Computed values

amorphous SiO$_{2}$ with 4.1 OH/nm², H2O adsorbed on a full inhibitor layer of 2,2,6,6-tetramethyl-3,5-heptanedione (enol) (bound by Hthd + OH* → C11H19O2* + H2O; 1.4 per nm²), surface cell area 1.45 nm²
functional: rev-vdW-DF2//r2SCAN+rVV10
remark: r2SCAN+rVV10 missed its lab check on layers' densities and losses; one patch of a glass that a learned potential made; the reference surface relaxed to a lower form; the slab has a lower form
molecular ΔE$_{ads}$ (negative for binding): -0.40 eV